Calculated properties

rock-salt CeS, in the LaS lattice by DFT (PBE) => net spin moment 0.47 μ_B/atom